Formula; Theory; Remark; Shortest Ta-Si distance (adsorbate Ta, surface Si) [angstrom]; Shortest adsorbate-surface Ta-Ta bond length [angstrom]; Shortest Br-Si distance (adsorbate Br, surface Si) [angstrom]; Shortest Br-Ta distance (adsorbate Br, surface Ta) [angstrom]; r_max(Ta–Br), adsorbate-internal bonds [angstrom]
TaBr5 on Si-terminated TaSi2(10-12); rev-vdW-DF2; some starts fell apart, so it may be short-lived; 2.55; 3.37; 2.38; 2.65; 2.87